According to r2SCAN meta-GGA, the asymmetric 61.9° grain boundary (1 -5 5)/(-7 -1 1) (Σ17) in bcc Mo (remark: not checked against measurements) has a grain boundary energy of 1.98 J/m².